Computed values

organosilicate glass (SiCOH) with CH3/Si = 1 (Si$_{22}$C$_{22}$O$_{33}$H$_{66}$ model), reaction Si-O + NH3 → Si-NH2 + H-O of one molecule with one Si-O bond, at one Si–O–Si linkage of 140°, 1.63 Å breaking bond selected for a low-energy saddle point, target Si bonded to 3 O and 1 C, leaving O to 2 Si | transition-state theory on r2SCAN+rVV10 (remark: not checked against measurements; the glass is a bond-switching model; other bonds change too; rough, as the saddle's unstable mode wasn't resolved; no tunnelling or back reaction) | log10 of the frequency factor in s⁻¹ at 25 °C, zero-point term included: 12.7 | log10 of the first-order rate constant in s⁻¹ at 400 °C for a molecule adjacent to the bond: 5.6 | log10 of the number of reactions per bond per second at 400 °C when equilibrated with the gas at 1 bar: -3.6 | log10 of the frequency factor in s⁻¹ at 400 °C, zero-point term included: 12.5 | log10 of the first-order rate constant in s⁻¹ at 900 °C for a molecule adjacent to the bond: 8.4 | log10 of the number of reactions per bond per second at 900 °C when equilibrated with the gas at 1 bar: 0.0
amorphous-phase Si$_{2}$N$_{2}$O, reaction Si-O + HCl → Si-Cl + H-O of one molecule with one Si-O bond, at one Si–O–Si linkage of 122°, 1.63 Å breaking bond selected for a low-energy saddle point, target Si bonded to 3 O and 1 N, leaving O to 2 Si | transition-state theory on r2SCAN+rVV10 (remark: not checked against measurements; a learned potential made the glass; the attacked bond doesn't fully break; no tunnelling or back reaction) | log10 of the frequency factor in s⁻¹ at 900 °C, zero-point term included: 13.2
porous carbon-doped oxide (SiCOH) with a methyl-to-silicon ratio of 2:3 (Si$_{27}$C$_{18}$O$_{45}$H$_{54}$ supercell), reaction Si-O + HF → Si-F + H-O of one molecule with one Si-O bond, at one Si–O–Si linkage of 128°, 1.64 Å breaking bond selected for a low-energy saddle point, target Si bonded to 3 O and 1 C, leaving O to 2 Si | transition-state theory on r2SCAN+rVV10 (remark: not checked against measurements; the glass is a bond-switching model; no tunnelling or back reaction) | log10 of the frequency factor in s⁻¹ at 25 °C, zero-point term included: 13.3 | log10 of the first-order rate constant in s⁻¹ at 400 °C for a molecule adjacent to the bond: 5.2 | log10 of the number of reactions per bond per second at 400 °C when equilibrated with the gas at 1 bar: 0.7 | log10 of the frequency factor in s⁻¹ at 400 °C, zero-point term included: 12.7 | log10 of the first-order rate constant in s⁻¹ at 900 °C for a molecule adjacent to the bond: 8.2 | log10 of the number of reactions per bond per second at 900 °C when equilibrated with the gas at 1 bar: 2.8
amorphous-phase HfO$_{2}$, reaction Hf-O + CH3OH → Hf-OCH3 + H-O of one molecule with one Hf-O bond, reaction at one typical 2.17 Å bond, where the attacked Hf has 7 O ligands and the departing O binds 4 Hf at 101°, 106° and 130° to that bond | transition-state theory on r2SCAN+rVV10 (remark: not checked against measurements; a learned potential made the glass; other bonds change too; the attacked bond doesn't fully break; a higher saddle may lie on the way; no tunnelling or back reaction) | log10 of the frequency factor in s⁻¹ at 25 °C, zero-point term included: 14.4 | log10 of the frequency factor in s⁻¹ at 400 °C, zero-point term included: 13.8 | log10 of the frequency factor in s⁻¹ at 900 °C, zero-point term included: 13.7
borophosphosilicate glass with three B and two P to 14 Si (modelled as Si28B6P4O75), reaction B-O + H2 → B-H + H-O of one molecule with one B-O bond, at one 1.36 Å bond picked for a low product, with the attacked B bonded to 3 O, and the leaving O to 1 B and 1 Si at an angle of 149° to the bond | transition-state theory on r2SCAN+rVV10 (remark: not checked against measurements; the glass is a bond-switching model; no tunnelling or back reaction) | log10 of the frequency factor in s⁻¹ at 25 °C, zero-point term included: 10.5 | log10 of the first-order rate constant in s⁻¹ at 400 °C for a molecule adjacent to the bond: -5.7 | log10 of the number of reactions per bond per second at 400 °C when equilibrated with the gas at 1 bar: -9.5 | log10 of the frequency factor in s⁻¹ at 400 °C, zero-point term included: 10.5 | log10 of the first-order rate constant in s⁻¹ at 900 °C for a molecule adjacent to the bond: 1.1 | log10 of the number of reactions per bond per second at 900 °C when equilibrated with the gas at 1 bar: -2.7
amorphous-phase SrTiO$_{3}$, reaction Ti-O + H2O → Ti-OH + H-O of one molecule with one Ti-O bond, one typical site, d(Ti–O) = 1.83 Å, ∠Ti–O–X = 90°, 94° and 129° to this bond, attacked Ti coordination 5 O, leaving O coordination 2 Ti + 2 Sr | transition-state theory on r2SCAN+rVV10 (remark: not checked against measurements; a learned potential made the glass; other bonds change too; includes the molecule's move from another atom, where it may react more easily; the attacked bond doesn't fully break; no tunnelling or back reaction) | log10 of the frequency factor in s⁻¹ at 25 °C, zero-point term included: 13.8 | log10 of the frequency factor in s⁻¹ at 400 °C, zero-point term included: 13.2 | log10 of the frequency factor in s⁻¹ at 900 °C, zero-point term included: 13.0
amorphous-phase Al$_{2}$SiO$_{5}$, reaction Al-O + H2O → Al-OH + H-O of one molecule with one Al-O bond, one bond chosen for a low-lying TS, d(Al–O) = 1.92 Å, ∠Al–O–Al = 124° and 127° from this bond, 5 O on the attacked Al, 3 Al on the leaving O | transition-state theory on r2SCAN+rVV10 (remark: not checked against measurements; a learned potential made the glass; rough, as the saddle's unstable mode wasn't resolved; a higher saddle may lie on the way; no tunnelling or back reaction) | log10 of the frequency factor in s⁻¹ at 25 °C, zero-point term included: 14.1 | log10 of the frequency factor in s⁻¹ at 400 °C, zero-point term included: 13.3 | log10 of the frequency factor in s⁻¹ at 900 °C, zero-point term included: 13.0
non-crystalline SiBCN with 8 atom % H (represented by Si$_{28}$B$_{24}$N$_{54}$C$_{8}$H$_{10}$), reaction Si-N + H2O → Si-OH + H-N of one molecule with one Si-N bond, one bond chosen for a low-lying TS, d(Si–N) = 1.84 Å, ∠Si–N–Si = 108° and 129° from this bond, 4 N on the attacked Si, 3 Si on the leaving N | transition-state theory on r2SCAN+rVV10 (remark: not checked against measurements; the glass is a bond-switching model; no tunnelling or back reaction) | log10 of the frequency factor in s⁻¹ at 25 °C, zero-point term included: 12.8 | log10 of the frequency factor in s⁻¹ at 400 °C, zero-point term included: 12.3 | log10 of the frequency factor in s⁻¹ at 900 °C, zero-point term included: 12.1
amorphous hydrogenated carbon (a-C:H) containing 36 at.% hydrogen (C$_{96}$H$_{54}$ model), reaction C=C + HF → C(F)-CH of one molecule with one C=C bond, at one 1.32 Å bond picked as typical, with the attacked C bonded to 3 C, and the double bond's other C to 3 C at angles of 116° and 126° to the bond | transition-state theory on r2SCAN+rVV10 (remark: not checked against measurements; the glass is a bond-switching model; no tunnelling or back reaction) | log10 of the frequency factor in s⁻¹ at 25 °C, zero-point term included: 12.7 | log10 of the first-order rate constant in s⁻¹ at 400 °C for a molecule adjacent to the bond: -5.3 | log10 of the number of reactions per bond per second at 400 °C when equilibrated with the gas at 1 bar: -7.5 | log10 of the frequency factor in s⁻¹ at 400 °C, zero-point term included: 12.1 | log10 of the first-order rate constant in s⁻¹ at 900 °C for a molecule adjacent to the bond: 1.9 | log10 of the number of reactions per bond per second at 900 °C when equilibrated with the gas at 1 bar: -1.8
Si$_{44}$N$_{62}$H$_{26}$ model of a-SiN:H with 20% hydrogen content, reaction Si-H + NH3 → Si-NH2 + H2 of one molecule with one Si-H bond, cleavage of one typical 1.46 Å bond between the attacked Si (bonded to 1 H, 3 N) and H (bonded to 1 Si) | transition-state theory on r2SCAN+rVV10 (remark: not checked against measurements; the glass is a bond-switching model; no tunnelling or back reaction) | log10 of the frequency factor in s⁻¹ at 25 °C, zero-point term included: 13.9 | log10 of the first-order rate constant in s⁻¹ at 400 °C for a molecule adjacent to the bond: -7.4 | log10 of the number of reactions per bond per second at 400 °C when equilibrated with the gas at 1 bar: -8.6 | log10 of the frequency factor in s⁻¹ at 400 °C, zero-point term included: 12.4 | log10 of the first-order rate constant in s⁻¹ at 900 °C for a molecule adjacent to the bond: 0.6 | log10 of the number of reactions per bond per second at 900 °C when equilibrated with the gas at 1 bar: -2.6
amorphous Ta2O5, reaction Ta-O + H2 → Ta-H + H-O of one molecule with one Ta-O bond, at one 1.95 Å bond picked as typical, with the attacked Ta bonded to 6 O, and the leaving O to 2 Ta at an angle of 145° to the bond | transition-state theory on r2SCAN+rVV10 (remark: not checked against measurements; a learned potential made the glass; other bonds change too; reducing the cations instead may be far more favourable; the attacked bond doesn't fully break; a higher saddle may lie on the way; the search may have missed a lower form; no tunnelling or back reaction) | log10 of the frequency factor in s⁻¹ at 25 °C, zero-point term included: 13.1 | log10 of the frequency factor in s⁻¹ at 400 °C, zero-point term included: 12.6 | log10 of the frequency factor in s⁻¹ at 900 °C, zero-point term included: 12.4
amorphous-phase HfAl$_{2}$O$_{5}$, reaction Al-O + NH3 → Al-NH2 + H-O of one molecule with one Al-O bond, at one 1.83 Å bond picked for a low transition state and for a low product, with the attacked Al bonded to 4 O, and the leaving O to 2 Al and 1 Hf at angles of 109° and 132° to the bond | transition-state theory on r2SCAN+rVV10 (remark: not checked against measurements; a learned potential made the glass; other bonds change too; includes the molecule's move from another atom, where it may react more easily; no tunnelling or back reaction) | log10 of the frequency factor in s⁻¹ at 25 °C, zero-point term included: 15.3 | log10 of the frequency factor in s⁻¹ at 400 °C, zero-point term included: 14.0 | log10 of the frequency factor in s⁻¹ at 900 °C, zero-point term included: 13.6
hydrogenated a-SiCN containing 39 atom % H (Si$_{36}$N$_{22}$C$_{28}$H$_{54}$ supercell), reaction Si-H + H2 → Si-H + H2 of one molecule with one Si-H bond, Si–H 1.48 Å, one bond taken as typical, target Si bearing 1 H, 1 N and 2 C, outgoing H linked to 1 Si | transition-state theory on r2SCAN+rVV10 (remark: not checked against measurements; the glass is a bond-switching model; other bonds change too; no tunnelling or back reaction) | log10 of the frequency factor in s⁻¹ at 25 °C, zero-point term included: 10.1 | log10 of the first-order rate constant in s⁻¹ at 400 °C for a molecule adjacent to the bond: -9.9 | log10 of the number of reactions per bond per second at 400 °C when equilibrated with the gas at 1 bar: -12.6 | log10 of the frequency factor in s⁻¹ at 400 °C, zero-point term included: 10.0 | log10 of the first-order rate constant in s⁻¹ at 900 °C for a molecule adjacent to the bond: -1.6 | log10 of the number of reactions per bond per second at 900 °C when equilibrated with the gas at 1 bar: -4.4
amorphous-phase SiO$_{2}$, reaction Si-O + H2O → Si-OH + H-O of one molecule with one Si-O bond, for one 1.61 Å Si–O bond chosen for its low-energy transition state, attacked Si coordinated by 4 O, leaving O by 2 Si, Si–O–Si angle 132° | transition-state theory on r2SCAN+rVV10 (remark: not checked against measurements; a learned potential made the glass; a higher saddle may lie on the way; no tunnelling or back reaction) | log10 of the frequency factor in s⁻¹ at 900 °C, zero-point term included: 10.9
amorphous-phase TiO$_{2}$, reaction Ti-O + H2 → Ti-H + H-O of one molecule with one Ti-O bond, for one 1.83 Å Ti–O bond chosen for its low-energy transition state, attacked Ti coordinated by 6 O, leaving O by 2 Ti, Ti–O–Ti angle 146° | transition-state theory on r2SCAN+rVV10 (remark: not checked against measurements; a learned potential made the glass; other bonds change too; reducing the cations instead may be far more favourable; the attacked bond doesn't fully break; a higher saddle may lie on the way; no tunnelling or back reaction) | log10 of the frequency factor in s⁻¹ at 25 °C, zero-point term included: 13.1 | log10 of the frequency factor in s⁻¹ at 400 °C, zero-point term included: 12.6 | log10 of the frequency factor in s⁻¹ at 900 °C, zero-point term included: 12.3
Si-rich a-SiN:H with 13 at.% H (Si$_{52}$N$_{56}$H$_{16}$ model), reaction Si-Si + HF → Si-F + H-Si of one molecule with one Si-Si bond, for one 2.41 Å bond taken as typical, with Si (coordinated to 3 N and 1 Si, at 107°, 110° and 111° to the bond) displaced from the attacked Si (coordinated to 1 H, 2 N and 1 Si) | transition-state theory on r2SCAN+rVV10 (remark: not checked against measurements; the glass is a bond-switching model; other bonds change too; no tunnelling or back reaction) | log10 of the frequency factor in s⁻¹ at 900 °C, zero-point term included: 13.4
amorphous SiC:H with a hydrogen content of 42 at.% (simulation cell Si$_{40}$C$_{44}$H$_{60}$), reaction Si-CH3 + NH3 → Si-NH2 + CH4 of one molecule with one Si-CH3 bond, a single bond of length 1.85 Å selected for low TS energy, target Si bound to 4 C, departing C bound to 3 H plus 1 Si at 105°, 111° and 116° from the bond | transition-state theory on r2SCAN+rVV10 (remark: not checked against measurements; the glass is a bond-switching model; no tunnelling or back reaction) | log10 of the frequency factor in s⁻¹ at 25 °C, zero-point term included: 13.5 | log10 of the first-order rate constant in s⁻¹ at 400 °C for a molecule adjacent to the bond: -2.4 | log10 of the number of reactions per bond per second at 400 °C when equilibrated with the gas at 1 bar: -8.1 | log10 of the frequency factor in s⁻¹ at 400 °C, zero-point term included: 12.5 | log10 of the first-order rate constant in s⁻¹ at 900 °C for a molecule adjacent to the bond: 3.6 | log10 of the number of reactions per bond per second at 900 °C when equilibrated with the gas at 1 bar: -2.3
OSG (SiCOH) with a Si-CH$_{2}$-Si to Si-O-Si ratio of 1:3 (Si$_{32}$C$_{16}$O$_{48}$H$_{32}$ cell), reaction Si-O + H2O → Si-OH + H-O of one molecule with one Si-O bond, at a typical Si–O–Si linkage of 144°, breaking bond 1.63 Å, target Si bonded to 4 O, leaving O to 2 Si | transition-state theory on r2SCAN+rVV10 (remark: not checked against measurements; the glass is a bond-switching model; rough, as the saddle's unstable mode wasn't resolved; no tunnelling or back reaction) | log10 of the frequency factor in s⁻¹ at 900 °C, zero-point term included: 10.4
amorphous-phase HfSiO$_{4}$, reaction Hf-O + H2 → Hf-H + H-O of one molecule with one Hf-O bond, at one 1.94 Å bond selected for low transition-state and product energies, attacked Hf coordinated by 7 O, leaving O by 2 Hf, Hf–O–Hf angle 122° | transition-state theory on r2SCAN+rVV10 (remark: not checked against measurements; a learned potential made the glass; other bonds change too; the attacked bond doesn't fully break; no tunnelling or back reaction) | log10 of the frequency factor in s⁻¹ at 25 °C, zero-point term included: 13.3 | log10 of the frequency factor in s⁻¹ at 400 °C, zero-point term included: 12.8 | log10 of the frequency factor in s⁻¹ at 900 °C, zero-point term included: 12.6
amorphous-phase MgSiO$_{3}$, reaction Mg-O + HF → Mg-F + H-O of one molecule with one Mg-O bond, at one 2.02 Å bond picked for a low product, with the attacked Mg bonded to 5 O, and the leaving O to 1 Si and 2 Mg at angles of 91° and 137° to the bond | transition-state theory on r2SCAN+rVV10 (remark: not checked against measurements; a learned potential made the glass; other bonds change too; rough, as the saddle's unstable mode wasn't resolved; a higher saddle may lie on the way; no tunnelling or back reaction) | log10 of the frequency factor in s⁻¹ at 25 °C, zero-point term included: 12.6 | log10 of the frequency factor in s⁻¹ at 400 °C, zero-point term included: 12.8 | log10 of the frequency factor in s⁻¹ at 900 °C, zero-point term included: 12.9
OSG (SiCOH) with one methyl group per three Si atoms (modeled as Si$_{30}$C$_{10}$O$_{55}$H$_{30}$), reaction Si-CH3 + H2 → Si-H + CH4 of one molecule with one Si-CH3 bond, one site picked for a low-lying TS, d(Si–C) = 1.84 Å, attacked Si bound to 3 O + 1 C, leaving C to 3 H + 1 Si, ∠Si–C–X = 109°, 110°, 115° | transition-state theory on r2SCAN+rVV10 (remark: not checked against measurements; the glass is a bond-switching model; other bonds change too; no tunnelling or back reaction) | log10 of the frequency factor in s⁻¹ at 25 °C, zero-point term included: 9.2 | log10 of the first-order rate constant in s⁻¹ at 400 °C for a molecule adjacent to the bond: -12.6 | log10 of the number of reactions per bond per second at 400 °C when equilibrated with the gas at 1 bar: -15.5 | log10 of the frequency factor in s⁻¹ at 400 °C, zero-point term included: 9.3 | log10 of the first-order rate constant in s⁻¹ at 900 °C for a molecule adjacent to the bond: -3.4 | log10 of the number of reactions per bond per second at 900 °C when equilibrated with the gas at 1 bar: -6.2
non-crystalline SiOCN with 11 atom % H (represented by Si$_{40}$O$_{40}$N$_{18}$C$_{10}$H$_{14}$), reaction Si-O + H2O → Si-OH + H-O of one molecule with one Si-O bond, one representative site, d(Si–O) = 1.62 Å, ∠Si–O–Si = 120°, attacked Si bound to 3 O + 1 N, leaving O to 2 Si | transition-state theory on r2SCAN+rVV10 (remark: not checked against measurements; the glass is a bond-switching model; the attacked bond doesn't fully break; no tunnelling or back reaction) | log10 of the frequency factor in s⁻¹ at 900 °C, zero-point term included: 11.8
amorphous Si$_{36}$O$_{75}$H$_{6}$ cell representing SiO$_{2}$ with one OH per six silicon atoms, reaction Si-O + NH3 → Si-NH2 + H-O of one molecule with one Si-O bond, for one 1.63 Å Si–O bond chosen for its low-energy transition state, attacked Si coordinated by 4 O, leaving O by 2 Si, Si–O–Si angle 138° | transition-state theory on r2SCAN+rVV10 (remark: not checked against measurements; the glass is a bond-switching model; rough, as the saddle's unstable mode wasn't resolved; no tunnelling or back reaction) | log10 of the frequency factor in s⁻¹ at 900 °C, zero-point term included: 12.5
PSG with a 1:8 P:Si atomic ratio (modeled as Si$_{32}$P$_{4}$O$_{74}$), reaction P-O + NH3 → P-NH2 + H-O of one molecule with one P-O bond, at a representative 1.55 Å P–O bond, attacked P coordinated by 4 O, leaving O by 1 P and 1 Si, P–O–Si angle 147° | transition-state theory on r2SCAN+rVV10 (remark: not checked against measurements; the glass is a bond-switching model; no tunnelling or back reaction) | log10 of the frequency factor in s⁻¹ at 25 °C, zero-point term included: 12.2 | log10 of the first-order rate constant in s⁻¹ at 400 °C for a molecule adjacent to the bond: -2.6 | log10 of the number of reactions per bond per second at 400 °C when equilibrated with the gas at 1 bar: -7.6 | log10 of the frequency factor in s⁻¹ at 400 °C, zero-point term included: 11.7 | log10 of the first-order rate constant in s⁻¹ at 900 °C for a molecule adjacent to the bond: 3.3 | log10 of the number of reactions per bond per second at 900 °C when equilibrated with the gas at 1 bar: -2.5